- tetragonal In4GaAl3P8 (P-4m2, no. 115): PBEsol elastic constant C13 58.97 GPa, elastic constant C33 108.6 GPa, elastic constant C44 50.20 GPa, Poisson's ratio (Hill average) 0.283, Vickers hardness (empirical estimate) 5.825 GPa, longitudinal speed of sound in a polycrystal 5.708 km/s